[r2SCAN+rVV10] free-standing (001) slab of polar orthorhombic (Pca21) ZrO2 with 6 cation layers, c polar, 53 Å² 1×2 cell, 2 × (OH⁻ on the P+ surface, H⁺ on the P− surface), 2 In replacing Zr in the outermost cation layer at P−, 1 oxygen vacancy per cell (remark: not checked against measurements): energy of solution per In ion, bixbyite In2O3 taken up, monoclinic ZrO2 given off = -0.134 eV per In